{"formula": "gas-phase reaction B(OiPr)3 + H2O → B(OH)(OiPr)2 + iPrOH", "xc": "transition-state theory on PBE0-D3(BJ)", "remark": "not checked against measurements; the barrier from the reactants' complex may be much higher", "log10 of the rate per molecule in s⁻¹ under 100 Pa of the co-reactant (200 °C)": -7.3, "log10 of the rate per molecule in s⁻¹ under 100 Pa of the co-reactant (300 °C)": -5.7, "log10 of the rate per molecule in s⁻¹ under 100 Pa of the co-reactant (400 °C)": -4.5}
{"formula": "aluminum nitride AlN", "sg": "P63mc", "case": "ordered Be-for-Al substitution (1 per 8 Al sites), wurtzite, charge-neutral Al7BeN8 supercell, space group P3m1, uniaxial tension along [0001], other stress components relaxed", "xc": "RPBE", "remark": "not checked against measurements; earlier instabilities weren't tested; the crystal gives way abruptly", "ideal tensile strength (first peak of the true stress) [GPa]": 27.5, "engineering tensile strain at the peak stress [%]": 10.9}
{"formula": "the reaction MoOBr3* → MoOBr2* + Br* on Mo(110) precovered with 8.9 C per nm²", "case": "1.12 nm² cell", "xc": "r2SCAN+rVV10//rev-vdW-DF2", "remark": "the same calculation in rev-vdW-DF2 missed its lab check on clean surfaces' barriers; the layer has a lower arrangement that the search missed; the surface itself rearranges; may include a further rebuilding of the surface; the clean surface was searched harder than the layer", "energy of the transition state less that on the clean surface, both relative to the gas [eV]": 0.25}
{"formula": "the gas-phase dissociative ionization e⁻ + RuCl2(CO)2 → RuCl2(CO)⁺ + CO + 2 e⁻", "xc": "r2SCAN-D4//ωB97X-D3(BJ)", "remark": "not checked against measurements; a ground state's spin is unsure", "thermochemical threshold energy at 0 K [eV]": 10.96}
{"formula": "polar orthorhombic (Pca21) ZrO2 with Sc on 9.38% of the cation sites and V on 9.38% of the cation sites", "case": "stress-free, one quasi-random Zr26Sc3V3O64 cell, single domain, axis 1 the long one and 3 along the polarization as counted from fluorite", "xc": "r²SCAN", "remark": "not checked against measurements; functionals disagree widely", "piezoelectric constant e33 [C/m²]": -0.63}
{"formula": "amorphous phosphosilicate with a 1:8 phosphorus-to-silicon atom ratio (represented by Si32P4O74)", "case": "one NH3 molecule", "xc": "rev-vdW-DF2 on r2SCAN+rVV10 geometries", "remark": "not checked against measurements; the glass is a bond-switching model; in some cells a lower path may be missing", "barrier to permeation (highest point of the easiest path through the glass, relative to the free gas, median over 5 cells) [eV]": 0.29, "barrier to diffusion (highest point of the easiest path through the glass, relative to the lowest site, median over 5 cells) [eV]": 1.05}
{"formula": "anatase-phase TiO2 in which 1 Al and 1 V replace Ti atoms in a cell of 8 formula units", "case": "most stable configuration found, cell and ions fully relaxed, P2 symmetry, ideal anatase axes (a ≤ b), single-domain response at fixed strain, T = 0 K", "xc": "GGA-PBEsol", "remark": "the same calculation in r2SCAN+rVV10 missed its lab check; a very soft mode makes the permittivity uncertain along one axis; functionals disagree on whether it's polar; the cell is polar, so this may be a frozen ferroelectric's response", "mean static permittivity": 92.6, "static permittivity along a": 120, "static permittivity along b": 120, "static permittivity along c": 37.2}
{"formula": "In-Ga-Zn oxide (amorphous, 2:2:1 metal atomic ratio)", "case": "O atom (of a hydroxyl; neighbours Zn at 2.05 Å (which has 4 O), In at 2.21 Å (5 O), Zn at 2.21 Å (5 O); H at 0.986 Å; 0.99 Å from the defect) at interstitial H (charge -1; as a hydroxyl; nearest metals Zn at 2.5 Å, In at 2.7 Å, In at 2.8 Å, Ga at 2.9 Å and Zn at 2.9 Å)", "xc": "LAK ΔSCF on r2SCAN geometries", "remark": "a learned potential made the glass; it may ionize in a larger cell; metals trap two of the electrons, and in HSE06 such forms are almost never as stable as charge +1; includes a lasting rearrangement of the glass; without the cell's charged background, about 0.2 eV higher per unit of positive charge", "core-level O 1s binding-energy shift (relative to its element's mean in the defect-free film) [eV]": 1.47}
{"formula": "gas-phase dissociative ionization e⁻ + BBr3(NCMe) → BBr3⁺ + MeCN + 2 e⁻", "case": "NCMe: acetonitrile", "xc": "r2SCAN-D4//ωB97X-D3(BJ)", "remark": "not checked against measurements", "thermochemical threshold energy at 0 K [eV]": 10.63}
{"formula": "gas-phase reaction of Ta((CH3)3CN)(N(CH3)2)3 with N2H4 to form the addition product Ta((CH3)3CNH)(N(CH3)2)3(NH2NH)", "xc": "ωB97M-V//ωB97X-D3(BJ)", "Eckart tunneling factor at the highest transition state (100 °C)": 7, "Eckart tunneling factor at the highest transition state (200 °C)": 3.1, "Eckart tunneling factor at the highest transition state (300 °C)": 2.1, "Eckart tunneling factor at the highest transition state (400 °C)": 1.7}
{"formula": "reaction Sc(Cp)* → Sc(cyclo[CCHCHCHCH])* + H* on Sc/Si-terminated ScSi(010) (axes c < a < b)", "xc": "r2SCAN+rVV10//rev-vdW-DF2", "remark": "this method puts whole depositions too far uphill; the program warned about an electronic state", "reaction energy (each species adsorbed separately) [eV]": -0.20}
{"formula": "alpha-Sb2Te3", "case": "Ru_Sb, under the most favourable growth conditions for the dopant, Δμ_Ru = -0.92 eV and Δμ_Sb = -0.09 eV relative to the elemental phases", "xc": "r2SCAN+rVV10 with HSE06 band edges", "remark": "an unsure finite-size correction; not checked against measurements", "formation energy with Fermi level at valence band top (charge -1) [eV]": 1.41, "formation energy with Fermi level in mid gap [eV]": 1.19}
{"formula": "α-Al2O3", "case": "Si_Al, charge +1, atom: O with 1 Si at 1.76 Å and 3 Al at 1.90 to 2.10 Å, 1.8 Å from the defect", "xc": "r²SCAN", "Bader charge of O (ground state) [e]": -1.66, "change in the Bader charge of O (from the perfect crystal) [e]": 0.01}
{"formula": "isolated neutral Co–Ru atom pair", "case": "lowest state found, referenced to the free atoms", "xc": "scalar-relativistic LDA", "remark": "not checked against measurements", "interaction energy (0.3 Å apart) [eV]": 7643.3, "interaction energy (0.35 Å apart) [eV]": 5126.8, "interaction energy (0.4 Å apart) [eV]": 3557.0, "interaction energy (0.45 Å apart) [eV]": 2533.6, "interaction energy (0.5 Å apart) [eV]": 1856.2, "interaction energy (0.6 Å apart) [eV]": 1000.2}
{"formula": "intermediate in the gas-phase formation of WO2ClI and AlClI2 from WO2Cl2 and AlI3 via ligand exchange", "case": "singlet, with both the reactant and the product bonds", "xc": "PW6B95-D3(BJ)//ωB97X-D3(BJ)", "remark": "not checked against measurements", "enthalpy at 298 K relative to the separated reactants [kJ/mol]": -51.6}
{"formula": "aqueous-phase water attack on the H-rich nitride or polysilazane model cluster SiH3-NHSiH3 with rupture of the Si–N bond", "case": "pure water, 3 explicit water molecules added, via the associative pathway", "xc": "PBE0-D3(BJ)/SMD//B3LYP-D4", "remark": "this method missed its lab check", "Gibbs energy of the reactant complex relative to the separated reactants (25 °C) [kJ/mol]": 17.9, "Gibbs energy of the first transition state relative to the separated reactants (Si-O forms and 4 H transfers, 25 °C) [kJ/mol]": 88.2, "Gibbs energy of the first intermediate relative to the separated reactants (adduct, 25 °C) [kJ/mol]": 9.9, "Gibbs energy of the second transition state relative to the separated reactants (Si-O forms, 25 °C) [kJ/mol]": 90.0, "Gibbs energy of the second intermediate relative to the separated reactants (adduct, 25 °C) [kJ/mol]": 73.3, "Gibbs energy of the product complex relative to the separated reactants (25 °C) [kJ/mol]": -7.4}